CCSD(T)//ωB97X-D3(BJ) run on the gas-phase addition WOF4 + BH3 → WH(BH2O)F4 (remark: not checked against measurements; its basis overbinds saddles with such heavy atoms, so the barrier is probably too low) finished: ΔHTS (298 K, singlet, step 2 of 2, vs. separated reactants) = 12.3 kJ/mol
ωB97M-V//ωB97X-D3(BJ) (ωB97X-V for some structures) run on gas-phase reaction RuO4 + Si(NH2)(OSiH3)3 → RuO3(OSi(OSiH3)3)(NH2), second reactant: a molecular model of an amino group on oxide; surface modeled: silicon oxynitride (remark: not checked against measurements; one step's saddle wasn't found in DFT) finished: ΔHTS (298 K, singlet, step 2 of 2, vs. separated reactants) = 74.7 kJ/mol
r2SCAN-D4//ωB97X-D3(BJ) run on gas-phase ligand exchange Ir(acac)(cod) + Si2H6 → IrH(cod) + CH3C(O)CHC(CH3)OSiH2SiH3, acac: acetylacetonate, cod: 1,5-cyclooctadiene (remark: not checked against measurements) finished: ΔHTS (298 K, singlet, step 1 of 2, vs. separated reactants) = 11.9 kJ/mol
PBE0-D3(BJ)//ωB97X-D3(BJ) run on gas-phase ligand exchange Ni(CH2CHCH2)Cp + Al(CH3)3 → Ni(CH2CHCH2)(CH3) + Al(CH3)2Cp (remark: not checked against measurements) finished: ΔHTS (298 K, singlet, step 1 of 2, vs. separated reactants) = 34.6 kJ/mol